Q: What does DD-PBE0 on HSE06 geometries give for a Ga–Ti defect pair (Ga_Mg–Ti_Mg) in MgO (q = 0, S = 1/2, approximately C_2v symmetry) (remark: this charge is never the stable one)?
A: The summed spin population Σρ(Ga) is -0.06 electrons, the summed spin population Σρ(Mg) is 0.02 electrons, the summed spin population Σρ(O) is 0.03 electrons and the summed spin population Σρ(Ti) is 1.01 electrons.